## LuYO2(O2) [Cm]
DFT-r2SCAN results
high-frequency dielectric constant ε∞ (r2SCAN): 3.92

## α-NaVO3
DFT-r2SCAN results
high-frequency dielectric constant ε∞ (r2SCAN): 3.17

## RbCuO2 [Cmcm]
DFT-r2SCAN results
high-frequency dielectric constant ε∞ (r2SCAN): 3.52

## CsSbSe2 [P-1]
DFT-r2SCAN results
high-frequency dielectric constant ε∞ (r2SCAN): 5.78

## Na4AgCl5 [I4/m]
DFT-r2SCAN results
high-frequency dielectric constant ε∞ (r2SCAN): 2.78

## BaYAgSe3 [Cmcm]
DFT-r2SCAN results
high-frequency dielectric constant ε∞ (r2SCAN): 6.58

## Na2ZnSi2O6 [Fdd2]
DFT-r2SCAN results
high-frequency dielectric constant ε∞ (r2SCAN): 2.50

## Mg2CdZn2S5 [P1]
DFT-r2SCAN results
high-frequency dielectric constant ε∞ (r2SCAN): 4.67

## Rb2LiAlH6 [P-3m1]
DFT-r2SCAN results
high-frequency dielectric constant ε∞ (r2SCAN): 2.94

## C4N5S3 [P21/c]
DFT-r2SCAN results
high-frequency dielectric constant ε∞ (r2SCAN): 6.52

## Ag2CdSnTe4 [I-4]
DFT-r2SCAN results
high-frequency dielectric constant ε∞ (r2SCAN): 11.20

## monoclinic KLuW2O8
DFT-r2SCAN results
high-frequency dielectric constant ε∞ (r2SCAN): 4.14

## Al2Ge2O7 [C2/c]
DFT-r2SCAN results
high-frequency dielectric constant ε∞ (r2SCAN): 2.97